First-principles data

Crystal	Space group	Case	Theory	Result
ordered Hf0.5Ti0.5GeSi(110) surface	No. 22	4.4 Å thick film	DFT (PBE)	mean nearest-neighbour (NN) spacing 2.494 Å; slab thickness between the outermost nuclei 2.994 Å; closest atom–atom distance 2.455 Å
Ga3Te2Se	-	ultrathin sheet	DFT (r2SCAN)	mean nearest-neighbour (NN) spacing 2.509 Å; distance between the outermost atomic planes 5.236 Å; a 3.995 Å; unit cell dimension b 23.19 Å; mean interatomic distance between tellurium and its 3 nearest neighbouring atoms 2.665 Å; mean interatomic distance between selenium and its 3 nearest neighbouring atoms 2.496 Å
B19 MoPt(001) surface	-	4.9 Å thick film	DFT (PBEsol)	mean nearest-neighbour (NN) spacing 2.692 Å; slab thickness between the outermost nuclei 2.982 Å; closest atom–atom distance 2.692 Å
Mg3SSeTe(100) surface	No. 44	4.3 Å thick film	DFT (PBEsol)	mean nearest-neighbour (NN) spacing 2.468 Å; slab thickness between the outermost nuclei 4.876 Å; closest atom–atom distance 2.366 Å
MoReS2Te2	No. 8	ultrathin sheet, 2-layer-thick film	PBE+D3(BJ)	mean nearest-neighbour (NN) spacing 2.485 Å; distance between the outermost atomic planes 10.55 Å; mean interlayer distance 6.620 Å
TaWC2(010) surface	No. 12	7.8 Å thick film	DFT (PBEsol)	mean nearest-neighbour (NN) spacing 2.096 Å; slab thickness between the outermost nuclei 6.402 Å; closest atom–atom distance 2.042 Å
Ta2NbCN2(010) surface	No. 38	4.6 Å thick film	DFT (PBE)	mean nearest-neighbour (NN) spacing 2.010 Å; slab thickness between the outermost nuclei 3.717 Å; closest atom–atom distance 1.973 Å
Y	-	(0001) film, about 11 Å thick, with Hf for the outermost Y	DFT (PBEsol)	mean nearest-neighbour (NN) spacing 3.155 Å; distance between the outermost atomic planes 7.818 Å; minimum distance d_min from a substitution site to any atom in the rest of the slab 3.155 Å
SrAgCuSi	R3m	(11-20) surface, 4.2 Å film	DFT-LDA	mean nearest-neighbour (NN) spacing 2.542 Å; slab thickness between the outermost nuclei 2.502 Å; closest atom–atom distance 2.301 Å
ordered Ga0.5Al0.5N	-	(11-20)-oriented film, about 8 Å thick, with scandium in place of the outermost aluminum	DFT (PBEsol)	mean nearest-neighbour (NN) spacing 1.900 Å; distance between the outermost atomic planes 6.696 Å; minimum distance d_min from a substitution site to any atom in the rest of the slab 2.015 Å
NbWCN(010) surface	No. 8	8.7 Å thick film	DFT-LDA	mean nearest-neighbour (NN) spacing 2.100 Å; slab thickness between the outermost nuclei 7.181 Å; closest atom–atom distance 1.978 Å
NaYO2 (sodium yttrium oxide)	No. 166	(11-20) surface, 5.1 Å thick film	DFT (PBE)	mean nearest-neighbour (NN) spacing 2.250 Å; slab thickness between the outermost nuclei 3.198 Å; closest atom–atom distance 2.161 Å
Pb2CGe(11-20) surface	No. 160	4.1 Å thick film	DFT (PBE)	mean nearest-neighbour (NN) spacing 2.358 Å; slab thickness between the outermost nuclei 3.326 Å; closest atom–atom distance 2.213 Å
Ni3Te2(010) surface	No. 11	7.5 Å thick film	DFT (PBEsol)	mean nearest-neighbour (NN) spacing 2.426 Å; slab thickness between the outermost nuclei 6.070 Å; closest atom–atom distance 2.393 Å
Ni3Sn-type Mg0.75Cd0.25(0001) surface	-	7.6 Å thick film	DFT (PBE)	mean nearest-neighbour (NN) spacing 3.141 Å; slab thickness between the outermost nuclei 5.274 Å; closest atom–atom distance 3.131 Å
ordered Hg0.5Zn0.5Te(11-20) surface	No. 156	6.8 Å thick film	DFT (PBE)	mean nearest-neighbour (NN) spacing 2.681 Å; slab thickness between the outermost nuclei 5.048 Å; closest atom–atom distance 2.613 Å